* ScNbO<sub>4</sub> (I4<sub>1</sub>/a): PBEsol E<sub>f</sub> -3.17 eV per atom
* alpha′-Ag<sub>3</sub>In: PET-OMat-S (machine-learned potential) E<sub>f</sub> -0.05 eV per atom
* Al2NP (R3m): PBE+D3 (remark: doubtful: it includes the strain energy of another functional's geometry) E<sub>f</sub> -0.77 eV per atom
* B6AlInP4As4 (P1): PET-MAD-S 1.6 (machine-learned potential) E<sub>f</sub> -0.08 eV per atom
* ZnMn<sub>2</sub>S<sub>4</sub> (Fd-3m): PBE E<sub>f</sub> -0.60 eV per atom
* tetragonal LaScTa₂O₈ (I4̄): SevenNet-l3i5+D3(BJ) (machine-learned potential) E<sub>f</sub> -3.18 eV per atom
* Na<sub>2</sub>PdH<sub>4</sub> (I4/mmm): PBE E<sub>f</sub> -0.25 eV per atom
* La<sub>2</sub>ScAlO<sub>6</sub> (R-3): LAK E<sub>f</sub> -3.77 eV per atom
* ordered W<sub>0.5</sub>Mo<sub>0.5</sub>SO (Cmmm): PBE (remark: doubtful: it includes the strain energy of another functional's geometry) E<sub>f</sub> -1.05 eV per atom
* cubic Li<sub>3</sub>Sb: PBEsol (remark: doubtful: it includes the strain energy of another functional's geometry) E<sub>f</sub> -0.65 eV per atom
* TiW<sub>4</sub> (C2/m): MACE-MPA-0 (machine-learned potential) E<sub>f</sub> -0.08 eV per atom
* TaZrN (P4/nmm): PBE (remark: doubtful: it includes the strain energy of another functional's geometry) E<sub>f</sub> -0.84 eV per atom